Formula	Case	Method	Minimum adsorbate–surface O–Mo distance [Å]	C-H bond length of the adsorbed species [Å]	C–C bond length in the adsorbate [Å]	C-O bond length of the adsorbed species [Å]
CH3CH2O(ads) on Mo(110) with an initial EtCp coverage of 2.3 per nm²	slab cell with a surface area of 1.75 nm²	rev-vdW-DF2	2.16	1.10	1.51	1.45